DFT results

A Ga atom (bonded to 5 O; 3.45 Å from the defect) at an O vacancy holding one H (charge -1; as H on metal; the missing O was bonded to 1 In, 2 Ga and 1 Zn; nearest metals Zn at 1.8 Å, Ga at 2.2 Å, Ga at 2.4 Å, In at 2.5 Å and Ga at 2.9 Å) in non-crystalline InGaZnO4 was studied in DFT (r2SCAN) (remark: such values missed their lab check; a learned potential made the glass; it may ionize in a larger cell; metals trap two of the electrons, and in HSE06 such forms are almost never as stable as charge +1; includes a lasting rearrangement of the glass), where its quadrupole interaction constant C_Q of the ⁷¹Ga nucleus equals -20.8 MHz and its EFG asymmetry parameter η equals 0.42.